Pb7Bi3O2 (lead bismuth oxide) in I4/mmm / MACE-MPA-0 (machine-learned potential) / formation energy per atom: -0.32 eV/atom